C5H3Br2N (Pnma) by r2SCAN+rVV10 shifted to the HSE06 gap -> onset of direct absorption at 1 per μm 4.64 eV, calculated onset above band gap 0.11 eV, onset of direct absorption at 10 per μm 4.69 eV, direct absorption at 589 nm 0.00 per μm, efficiency of an ideal solar cell 0.5 μm thick by direct absorption 0.0 %
K4BiIn3O8 (R-3m) by DFT-r2SCAN -> formation energy -1.69 eV per atom
Sr2GeO4 (I4/mmm) by DFT-HSE06 -> calculated band gap 4.59 eV
CsK2(CO3)2 (C2/m) by DFT-r2SCAN -> states at the Fermi level 0.64 per eV per atom
K2NaPaSe4 (P2/m) by r2SCAN+SOC -> valence spin splitting 0.00 meV, valence spin splitting coefficient α 0.00 eV Å, conduction spin splitting 0.00 meV, conduction spin splitting coefficient α 0.00 eV Å
Ca2RhSi2 (C2/m) by DFT-r2SCAN -> formation energy -0.76 eV per atom
Y2VZnN (P4/mmm) by DFT-r2SCAN -> elastic constant (C11) 200 GPa, elastic constant (C12) 22.9 GPa, elastic constant (C13) 57.3 GPa, elastic constant (C33) 274 GPa, elastic constant (C44) 68.5 GPa, elastic constant (C66) 42.5 GPa
Cu2Zn3Al (Fddd) by DFT-r2SCAN -> quadrupole coupling size (Al) 1.62 MHz, highest NQR line (Al) 0.461 MHz